Calculated properties

compound & symmetry & case & method & theoretical band gap [eV] & lab value \\
\hline
Na2TaNbO6 & C2 & - & PBEsol & 3.91 & - \\
O$_{2}$Ti & P4$_{2}$/nmc & - & PBE+U & 2.88 & O2Ti (phase not stated): band gap 3.2 eV \\
GaInSeTe & P-6m2 & - & optB86b-vdW & 0.00 & - \\
alpha-quartz O$_{2}$Si & - & +1% biaxial strain parallel to (0001), zero out-of-plane strain & PBE & 5.62 & unstrained O2Si (α-quartz, P3121): band gap 8.9 eV \\
Cu$_{3}$SSe$_{2}$ & P4/nmm & - & LDA & 0.00 & - \\
Ge$_{2}$S$_{3}$SeSn$_{2}$ & Pm & P = 4 GPa & PBEsol & 0.00 & - \\
ordered Sn$_{0.75}$Ge$_{0.25}$O$_{2}$ & Immm & - & PBE0@PBE & 3.06 & - \\
ordered Ge$_{0.25}$Si$_{0.75}$C & R3m & P = 20 GPa & PBEsol & 0.00 & - \\